First-principles data

Formula; Symmetry; System; Method; Remark; Result
Ru8Co; I4/mmm, tetragonal; -; PBEsol; without LO-TO splitting; maximum zone-center phonon frequency (no LO-TO splitting) 252 1/cm
Al4PtNiCo10; Imm2, orthorhombic; -1.5% uniaxial strain parallel to [100]; SOGGA; -; "density of states N(E) averaged over approximately EF ± 0.4 eV 1.197 states/eV per atom; spin polarization P close to the Fermi level -63.06 %; maximum spin magnetic moment on a single atom 1.356 Bohr magnetons"
CdZn2Y2; P4/mbm, tetragonal; -; r2SCAN; -; bulk modulus K 66 GPa
ZnAgCaSi2; I-4m2, tetragonal; -; HISS; -; bulk modulus K 80 GPa
FeLu3O6; Cmc2_1, orthorhombic; -; LAK; -; calculated Eg 2.60 eV
SnCu3In2Sb3; Cm, monoclinic; +3% uniaxial deformation along [010], cell otherwise fixed; PBEsol; doubtful; "density of states N(E) averaged over approximately EF ± 0.2 eV 0.463 states/eV per atom; elastic strain energy 4.855 meV atom⁻¹"
Ag2ZnSiTe4; I-42m; -; r2SCAN; -; V/N 29.9 Å³/atom
CoPd2Zn; P4mm; +0.75% biaxial strain in the (001) plane; PBEsol; -; "lattice parameter along the a axis 2.753 angstrom; c 6.959 angstrom; density ρ 10.62 g/cm3; average nearest-neighbor distance 2.548 angstrom; minimum distance from Pd to its nearest neighbors 2.540 angstrom; longest center-to-vertex distance in the Pd coordination polyhedron 2.789 angstrom"